crystal & symmetry & system & functional & remark & length of the most stretched Si–Si bond at 31.5% shear strain [Å] & length of the most stretched Si–Si bond at 35% shear strain [Å] & length of the most stretched Si–Si bond at 38.5% shear strain [Å] & length of the most stretched Si–Si bond at 39.4% shear strain [Å] \\
\hline
nickel disilicide & #225 & fluorite-type structure, in shear on (001) along [110], other stresses relaxed & r2SCAN meta-GGA & past the first instability in r2SCAN & 3.149 & 3.220 & 3.293 & 3.282 \\